VCo2 (space group P-3m1) by PBEsol -> V/N 11.0 A^3/atom
t-zirconia, uniaxially strained by -1% along [100] by revPBE -> strain energy per atom 0.781 meV/atom, stress along the uniaxial loading direction (positive for tension) -2.123 GPa
WMoO6, sheet by HSE06@PBE (remark: doubtful) -> VBM depth below vacuum 9.89 eV
Ti5SnN6 (space group C2/m) by LDA -> density of states within about 0.4 eV of the Fermi energy 0.443 states/eV per atom
MnPbO3 (space group R3m), at the lattice parameters of MnSnO3 by PBEsol -> net magnetization 0.60 Bohr magnetons per atom
NiRhCo2 (space group R-3m) by MACE-MPA-0 (machine-learned potential) (remark: without LO-TO splitting) -> highest phonon wavenumber at q = 0 (without LO–TO splitting) 247 cm⁻¹
cubic perovskite PbSnO3 (space group Pm-3m) by LDA (VWN) (remark: doubtful) -> hole effective mass (harmonic mean over directions) 1.355 m0
CuIn (space group R-3m) by WC (remark: doubtful: it includes the strain energy of another functional's geometry) -> relative total energy (P4/mmm phase taken as zero) 44.66 meV/atom
InAlSb2 (space group P-4m2), (001) plane strained biaxially by -1.5% by PBE -> strain energy per atom 3.098 meV/atom, average of the two in-plane principal stresses (tension taken as positive) -1.051 GPa
Al2PSb (space group P-4m2), uniaxially strained by +1.2% along [100] by rev-vdW-DF2 -> strain energy per atom 1.053 meV/atom, stress along the uniaxial loading direction (positive for tension) 1.132 GPa
Mg2GeSiN4 (space group Pc), uniaxial ε_[100] = +3.6%, ε_⊥ = 0 by PBE -> effective mass of electrons 0.28 m0
Ta2TiVC4 (space group P2/m) by PET-OMAD-S (machine-learned potential) -> softest optical mode frequency at q = 0 (negative if unstable) 108.2 cm⁻¹
AgIn2 (space group C2/m) by PET-OMat-S (machine-learned potential) (remark: doubtful: it relaxed to a cell whose proportions differ from the given one's by over 8%) -> ΔH_f 0.02 eV/atom
CaY2CrO6 (space group R-3), P = 8 GPa by PBEsol -> net magnetization 0.20 Bohr magnetons per atom
PdAuSn8 (space group C222) by r2SCAN -> ΔH_f -0.06 eV/atom
LiInCl4, nanosheet by PBE -> VBM depth below vacuum 8.05 eV
Nb3Si (space group Pm-3m) by PBEsol -> softest optical mode frequency at q = 0 (negative if unstable) 206.2 cm⁻¹
Si3Ge13 (space group P3m1) by PBE -> softest optical mode frequency at q = 0 (negative if unstable) 33.85 cm⁻¹
lithium metasilicate (space group Cmc21), (001) plane strained biaxially by -2.4% by rigid-ion Morse (force field) -> strain energy per atom 6.417 meV/atom, average of the two in-plane principal stresses (tension taken as positive) -4.494 GPa
RbKAg2 (space group Fm-3m), P = 2 GPa by r2SCAN -> density of states within about 0.2 eV of the Fermi energy 0.119 states/eV per atom
MgNi3O4 (space group R-3m) by PBE -> computed band-gap energy 1.22 eV
cubic Ag2O (space group Pn-3m) by PBEsol -> single-crystal elastic constant C11 88.48 GPa, single-crystal elastic constant C12 86.83 GPa, single-crystal elastic constant C44 -2.50 GPa
Li6SbBi (space group R-3m), -0.5% biaxial strain in the (0001) plane by PBEsol -> softest optical mode frequency at q = 0 (negative if unstable) 58.44 cm⁻¹
infinite-layer CaCoO2 (space group P4/mmm), uniaxially strained by -0.8% along [100] by BLYP+U -> computed band-gap energy 0.00 eV
In3AsSb2 (space group Imm2), uniaxially strained by -0.75% along [100] by PBEsol -> strain energy per atom 0.370 meV/atom, stress along the uniaxial loading direction (positive for tension) -0.461 GPa
hexagonal hafnium diboride, P = 4 GPa by PBE+SOC -> density of states within about 0.2 eV of the Fermi energy 0.098 states/eV per atom
Y2Sc3In2N7 (space group Imm2) by PET-MAD-S 1.6+D3(BJ) (machine-learned potential) -> bulk modulus K 183 GPa
GeSb2SeTe3, sheet by r2SCAN -> computed E_g^dir 0.618 eV
InScAlN3 (space group P3m1) by PET-MAD-S 1.6 (machine-learned potential) (remark: without LO-TO splitting) -> highest phonon wavenumber at q = 0 (without LO–TO splitting) 714 cm⁻¹
Bi3TiAl2O9 (space group P4/mmm) by SCAN (remark: doubtful) -> density of states within about 0.4 eV of the Fermi energy 0.179 states/eV per atom
cadmium telluride by PBEsol -> bulk modulus K 41 GPa; vs measured: bulk modulus = 42.9 GPa
Ca3SiGe5 (space group R3) by LDA -> density of states within about 0.2 eV of the Fermi energy 0.129 states/eV per atom